{"compound": "OH-terminated amorphous HfO2 (6.7 OH nm⁻²)", "system": "surface O atom (bonded to H and Hf, and to Mg of the adsorbate; 1.2 Å below the adsorbate-free surface's top heavy atom; one of 2 alike) beside intact adsorbed MgCp2, coverage = 0.84/nm2", "method": "HSE06 ΔSCF on r2SCAN+rVV10 geometries", "remark": "its lab check passed, but had no case like this; one small patch, and a learned potential made the glass; partly dissociated, with a bond stretched by over 18%", "core-level O 1s binding energy (from the vacuum level of the adsorbate-free surface, calibrated to one measured line) [eV]": 535.47, "core-level O 1s binding-energy shift (relative to the substrate's own line) [eV]": 1.12}
{"compound": "OH-terminated amorphous SiO2 (4.1 OH nm⁻²)", "system": "surface O atom (bonded to Si, and to Si of the adsorbate; 0.4 Å below the adsorbate-free surface's top heavy atom) beside the adsorbed product of the step O-H* + SiMe2(NMe2)2 → O-SiMe2(NMe2)* + HNMe2, coverage = 0.69/nm2", "method": "HSE06 ΔSCF on r2SCAN+rVV10 geometries", "remark": "its lab check passed, but had no case like this; one small patch, and a learned potential made the glass; the surface is metastable, as it has a lower form; the product may have lower forms", "core-level O 1s binding energy (from the vacuum level of the adsorbate-free surface, calibrated to one measured line) [eV]": 537.87, "core-level O 1s binding-energy shift (relative to the substrate's own line) [eV]": -0.30}
{"compound": "OH-terminated amorphous InGaZnO4 (6.9 OH nm⁻²)", "system": "surface O atom (bonded to H and Ga, and to In of the adsorbate; donating an H bond to O; 1.9 Å below the adsorbate-free surface's top heavy atom; one of 2 alike) beside intact adsorbed InCl3, coverage = 0.86/nm2", "method": "HSE06 ΔSCF on r2SCAN+rVV10 geometries", "remark": "its lab check passed, but had no case like this; one small patch, and a learned potential made the glass; the surface is metastable, as it has a lower form; partly dissociated, with a bond stretched by over 18%; a bond of the surface opens", "core-level O 1s binding energy (from the vacuum level of the adsorbate-free surface, calibrated to one measured line) [eV]": 535.76, "core-level O 1s binding-energy shift (relative to the substrate's own line) [eV]": 1.22}
{"compound": "bare, unpassivated (0001) surface of the α polymorph of Al2O3", "system": "surface O atom (bonded to 3 Al, and to W of the adsorbate; level with the adsorbate-free surface's top heavy atom; one of 2 alike) beside reacted WF6 (split into F4W (on Al and O) and 2 × F (on Al)), coverage = 0.73/nm2", "method": "HSE06 ΔSCF on r2SCAN+rVV10 geometries", "remark": "its lab check passed, but had no case like this; other products may be lower", "core-level O 1s binding energy (from the vacuum level of the adsorbate-free surface, calibrated to one measured line) [eV]": 536.53, "core-level O 1s binding-energy shift (relative to the substrate's own line) [eV]": 1.29}